DFT results

| Formula | Symmetry | Case | Functional | Remark | Result |
|---|---|---|---|---|---|
| O-MoOF3*-bearing amorphous SiO2 surface with 4.1 OH per nm², made by O-H* + MoOF4 → O-MoOF3* + HF | - | reaction MoOF3* + H2 → MoHOF2* + HF, 1.45 nm² cell, gas at 10 Pa | transition-state theory on ωB97M-V//r2SCAN+rVV10 | not checked against measurements; one patch of a glass that a learned potential made; the slab has a lower form | base-10 logarithm of the per-site net rate in s⁻¹ at 150 °C, assuming no competing reactions -18.8; base-10 logarithm of the per-site net rate in s⁻¹ at 250 °C, assuming no competing reactions -14.8; base-10 logarithm of the per-site net rate in s⁻¹ at 350 °C, assuming no competing reactions -12.0; base-10 logarithm of the per-site net rate in s⁻¹ at 450 °C, assuming no competing reactions -10.0 |
| gaseous IrI(CO)2 | - | name: dicarbonyliodoiridium | ωB97X-D3(BJ) | - | zero point energy (ZPE) 0.489 eV; lowest harmonic vibrational wavenumber 10 cm^-1; highest harmonic frequency ω_max 2189 cm^-1 |
| interstitial O in a stack with an a-HfO2 dielectric, TaN(001) top and bottom electrodes and 4.8 extra O per nm² | - | 2.2 Å from the electrode's outer plane at interface 1, 8.0×10¹³ per cm² | LAK | one site in one model; only its sign was checked against measurements | change in electron barrier height, ΔΦB,n (positive = higher EWF) 0.13 eV |
| a shorted capacitor of wurtzite AlN (0001) between O-ended RuO2(101) electrodes | - | 8 cation planes thick, rutile RuO2 strained to fit the film, single domain, at the interface that the polarization points toward | r2SCAN+rVV10 | not checked against measurements; an electrode reconstructed; an interface reacted | Al(film)–O(electrode) contacts per unit interface area 8.0 per nm²; minimum distance between Al in the film and O in the electrode 1.77 Å; mean separation of film Al and electrode O atoms in contact across the interface 1.80 Å; Al(film)–Ru(electrode) contacts per unit interface area 12.0 per nm²; minimum distance between Al in the film and Ru in the electrode 2.61 Å; mean separation of film Al and electrode Ru atoms in contact across the interface 2.88 Å |
| the gas-phase reaction Zr(OH)2 → Zr(OH) + OH | - | - | ωB97M(2)//PBE0-D3(BJ) | not checked against measurements; a ground state's spin is unsure | bond dissociation enthalpy, ΔH_298 533.4 kJ/mol |
| gas-phase dissociative ionization e⁻ + n-C4F9 → CF3CF2CF2CF + F⁺ + 2 e⁻ | - | parent molecule: nonafluorobutyl radical | ωB97M-V//ωB97X-D3(BJ) | not checked against measurements | thermodynamic threshold energy at 0 K 22.12 eV |
| interstitial molecular O2 in amorphous gallium zinc oxide (Ga:Zn = 2:1) | - | at a site beside a void where it rests at charge 0 as a triplet O2 molecule, with O bonded to no metal, and O bonded to no metal | HISS | a learned potential made the glass; not checked against measurements, and a related check on crystals missed; one site in one model | E_CBM - E(-2/0) 1.07 eV; E_CBM - E(-1/0) 1.04 eV; E_CBM - E(-2/-1) 1.10 eV |
| aqueous oxidation of the Si-Si bond of SiH(OH)-SiH2 in the ring SiH(OH)(SiH2)3 (a cluster model of amorphous silicon) by peracetic acid | - | 3 further explicit waters, etchant at 1 mol/L, multistep oxidation | PBE0-D3(BJ)/SMD//B3LYP-D4 | this method missed its lab check; the change with temperature is unreliable | log10 of the Eyring rate constant per bond (s⁻¹) at 80 °C and 1 M etchant 1.6 |
| amorphous In-Ga-Zn-O (In:Ga:Zn = 1:3:2) | - | Ga atom (bonded to 4 O; 3.93 Å from the defect) at an O vacancy holding one H (charge -1; as H on metal; the missing O was bonded to 3 Ga; nearest metals Ga at 1.6 Å, Ga at 1.8 Å, Ga at 2.1 Å, Ga at 3.4 Å and Ga at 3.6 Å) | LAK on r2SCAN geometries | such values missed their lab check; a learned potential made the glass; metals trap two of the electrons, and in HSE06 such forms are almost never as stable as charge +1 | C_Q (e²qQ/h) of ⁷¹Ga 13.1 MHz |
| the gas-phase protolysis TaF5 + H2O2 → Ta(OOH)F4 + HF | - | - | transition-state theory with Eckart tunneling on ωB97M-V//ωB97X-D3(BJ) | this method missed its lab check on rates | log₁₀[k∞(100 °C)/(cm³ molec⁻¹ s⁻¹)] -16.2; log₁₀[k∞(200 °C)/(cm³ molec⁻¹ s⁻¹)] -15.7; log₁₀[k∞(300 °C)/(cm³ molec⁻¹ s⁻¹)] -15.3; log₁₀[k∞(400 °C)/(cm³ molec⁻¹ s⁻¹)] -15.0 |
| one Al atom on free-standing monolayer 1T-SnS2 with two S vacancies, one in each face and as close as they can be | - | - | rev-vdW-DF2 on r2SCAN+rVV10 geometries | not checked against measurements; a trap on the path costs more to leave | through-plane migration barrier across the sheet from the landing site 1.51 eV |
| CH3CCHCCH* + O* → CH2CCHCCH* + OH* on Mo(321) | - | - | rev-vdW-DF2 | not checked against measurements | energy of reaction with all species adsorbed separately 0.57 eV |
| gas-phase electron-impact dissociative ionization LaCl2(SH) + e⁻ → SH⁺ + LaCl2 + 2e⁻ | - | - | CCSD(T)//ωB97X-D3(BJ) | not checked against measurements | thermodynamic threshold energy at 0 K 14.31 eV |
| O_i point defect near the interface of a-Al2O3 on a-InGa3Zn2O8 | - | 1.6 Å into the amorphous InGa3Zn2O8 from interface 2, bonded to 1 O at charge +2, bonded to 2 Ga + 1 Zn at charge -2 | HISS | one site in one model; a metastable level in HSE06; includes a wider rearrangement of the stack; the same calculation in HSE06 missed its lab check | (-1/-2) charge transition level above the VBM of amorphous InGa3Zn2O8 1.69 eV |
| non-crystalline InGaZnO4 | - | O atom (neighbours Zn at 1.98 Å (which has 4 O), In at 2.08 Å (5 O), In at 2.13 Å (4 O), Ga at 2.32 Å (4 O); 2.23 Å from the defect) at an O vacancy (charge 0; the missing O was bonded to 1 In, 2 Ga and 1 Zn; nearest metals Ga at 1.5 Å, Ga at 1.7 Å, Zn at 2.2 Å, In at 2.4 Å and Ga at 3.5 Å) | r2SCAN ΔSCF | not checked against measurements; a learned potential made the glass | O 1s core-level shift (CLS) from the mean O binding energy in the pristine film 0.10 eV |
| B1 MgO | - | H_i–H_i center, charge +1, spin 1/2, about D2h symmetry, nucleus: O with 1 H at 1.11 Å and 4 Mg at 2.02 to 2.14 Å, with the most spin, mean of 2 alike | PBEsol on HSE06 geometries | this charge is never the stable one | ¹⁷O Fermi contact term -179 MHz; anisotropic part b of the ¹⁷O hyperfine interaction (A∥ = a_iso + 2b) -35.4 MHz; ¹⁷O quadrupolar coupling constant CQ -4.98 MHz; net spin within the atom's Voronoi cell 0.205 electrons |
| a shorted capacitor of polar (Pca21) Hf0.5Zr0.5O2 (001) between Mo(110) electrodes | - | 8 cation planes thick, ordered alloy, bcc Mo strained to fit the film, abrupt single-domain model, polarization counted from cubic fluorite, with 1/2 F added for each outermost cation at its top interface, polarized away from the top interface, planes counted from the interface that the polarization points away from | r2SCAN+rVV10 | not checked against measurements | out-of-plane polar cation–anion displacement δz in cation plane 2 0.29 Å; out-of-plane polar cation–anion displacement δz in cation plane 3 0.30 Å; out-of-plane polar cation–anion displacement δz in cation plane 4 0.30 Å; out-of-plane polar cation–anion displacement δz in cation plane 5 0.30 Å; out-of-plane polar cation–anion displacement δz in cation plane 6 0.30 Å; out-of-plane polar cation–anion displacement δz in cation plane 7 0.30 Å |
| ZrAl3-type Pd3Tl | I4/mmm | r2SCAN structure | PBEsol + Boltzmann transport with a constant mean free path | the same calculation in r2SCAN missed its lab check | effective carrier density derived from the magnitude of the averaged Hall coefficient at 295 K 0.441 ×10²² cm⁻³; μ_Hall/ℓ (T = 295 K, MFP ℓ in nm) 3.43 cm2/V·s |
| gaseous BMe2(hmds) | - | hmds: bis(trimethylsilyl)amido | PBE0-D3(BJ) | - | molecular dipole moment 0.54 D; HOMO energy, E_HOMO -7.02 eV; theoretical ΔE_HOMO-LUMO 6.72 eV; E_ZPE 809.5 kJ/mol; standard absolute molar entropy, 298 K 585 J/(mol K); harmonic IR peak position of the most intense band 1334 cm^-1 |
| amorphous In-Ga-Zn-O (In:Ga:Zn = 2:1:1) | - | O atom (bonded to 4 In; 2.61 Å from the defect) at interstitial H (charge -1; as H on metal; nearest metals Zn at 1.6 Å, In at 2.0 Å, In at 2.4 Å, Zn at 2.8 Å and Ga at 3.7 Å) | LAK on r2SCAN geometries | such values missed their lab check; a learned potential made the glass; usually not the lowest form at this charge; includes a lasting rearrangement of the glass | ¹⁷O quadrupolar coupling constant C_Q -2.07 MHz |
| the product complex of the gas-phase protolysis Ir(EtCp)(chd) + N2H4 → Ir(NH2NH)(chd) + EtCpH | - | singlet; EtCpH: 1-ethylcyclopentadiene, chd: 1,3-cyclohexadiene | PBE0-D3(BJ)//ωB97X-D3(BJ) | not checked against measurements | ΔH(298 K) relative to separated reactants 75.7 kJ/mol |
| gas-phase reaction Si(NMe2)4 + NH3 → Si(NH2)(NMe2)3 + HNMe2 | - | - | ωB97M(2)//PBE0-D3(BJ) | not checked against measurements; the barrier from the reactants' complex may be much higher | single-step enthalpy barrier at 298 K from separated reactants 153.7 kJ/mol |
| polar orthorhombic (Pca21) ZrO2 with Al on 6.25% of the cation sites and compensating vacancies on 1.56% of the O sites | - | stress-free, one quasi-random Zr30Al2O63 cell | r2SCAN+rVV10 | not checked against measurements | lattice constant a 5.257 Å; lattice constant b 5.044 Å; c 5.069 Å |
| pair of neutral Ge and Ba atoms in vacuum | - | lowest electronic state found, relative to the separate atoms | scalar-relativistic LDA | not checked against measurements | interatomic potential at 0.7 Å 839.7 eV; interatomic potential at 0.8 Å 505.6 eV; interatomic potential at 0.9 Å 311.6 eV; interatomic potential at 1 Å 200.0 eV; interatomic potential at 1.1 Å 132.7 eV; interatomic potential at 1.2 Å 89.36 eV |
| inward diffusion of C at the Al-terminated θ-CuAl2(001) surface | - | 1.4 C atoms/nm², from its most stable site up to 2.15 Å deep to that 2.15 to 4.3 Å deep | r2SCAN+rVV10 on rescaled rev-vdW-DF2 geometries | not checked against measurements | energy barrier for the entire pathway, neglecting zero-point vibrational energy 0.55 eV |
| diamond cubic Si | Fd-3m, cubic | B_Si–S_Si center, charge 0, spin 1/2, about C3v symmetry, nucleus: Si with 4 Si at 2.35 to 2.38 Å, 3.79 Å from the atom with the most spin, mean of 6 alike | HSE | probably depends on the cell's size; the isotropic part lacks core polarization | ²⁹Si A-tensor principal component of least magnitude -8.43 MHz; intermediate-magnitude principal value of the ²⁹Si hyperfine tensor -8.64 MHz; ²⁹Si HF tensor principal value Aii (largest in magnitude) -11.4 MHz |
| Cl/RuAl(110) with 12.0 Cl atoms nm⁻² adsorbed on the originally clean surface | - | removal of one surface atom as AlCl3(g), 1.00 nm² cell | rev-vdW-DF2//r2SCAN+rVV10 | not checked against measurements; a rebuilt layer, which a real surface needn't reach; an upper bound; r2SCAN+rVV10's magnetism here may be an artefact | ΔE_rem (minimum over sites found, any ligands supplied by the surface) 0.96 eV |
| amorphous In-Ga-Zn-O (In:Ga:Zn = 1:2:1) | - | In atom (with a share of the trapped electrons; neighbours O at 2.10, 2.16 and 2.35 Å; nearest metal Zn at 2.76 Å; 2.58 Å from the defect) at interstitial H (charge -1; as a hydroxyl; nearest metals Ga at 2.4 Å, Zn at 2.5 Å, Zn at 2.5 Å, In at 2.6 Å and Ga at 2.8 Å) | LAK ΔSCF on r2SCAN geometries | not checked against measurements; a learned potential made the glass; metals trap two of the electrons, and in HSE06 such forms are almost never as stable as charge +1; without the cell's charged background, about 0.2 eV higher per unit of positive charge | In 3d core-level shift (CLS) from the mean In binding energy in the pristine film -0.30 eV |
| Σ29 (520)[001] symmetric tilt grain boundary in diamond-cubic C | - | - | r²SCAN | not checked against measurements | ideal work of separation 8.13 J/m^2 |
| MoO2(NH2)* dissociation to MoO2(NH)* and H* on the Mo/N termination of β-Mo2N(001) | - | - | r2SCAN+rVV10//rev-vdW-DF2 | this method puts whole depositions too far uphill | energy of reaction with all species adsorbed separately 0.13 eV |
| splitting of cyclo[CCH2CH2CHCHCH2CH2CH] into cyclo[CCH2CHCHCHCH2CH2CH] and atomic hydrogen on silicon-terminated IrSi(011) (all species adsorbed, axes b < a < c) | - | - | harmonic transition-state theory on optB88-vdW//rev-vdW-DF2 | the same calculation in rev-vdW-DF2 missed its lab check on barriers | 200 °C forward rate constant, log10(k/s⁻¹) 13.0; 300 °C forward rate constant, log10(k/s⁻¹) 13.1; 400 °C forward rate constant, log10(k/s⁻¹) 13.1; lg(k_rev/s⁻¹) at 300 °C, site-normalised, unit coverages 10.6 |
| aqueous cleavage of the Hf-O bond of Hf(OH)3-OTi(OH)3 (a cluster model of doped or mixed HfO2) by OH⁻ | - | 3 further explicit waters, etchant at 1 mol/L, hydrolysis | PBE0-D3(BJ)/SMD//B3LYP-D4 | this method missed its lab check; the change with temperature is unreliable; the metal has fewer neighbors than in many solids, so may react far more easily than its film; the metal may hold too few waters; ωB97M-V's barriers on metals are below measured ones; forms with a further bridge, which can be much lower, were left out | log10 of the Eyring rate constant per bond (s⁻¹) at 80 °C and 1 M etchant 3.1 |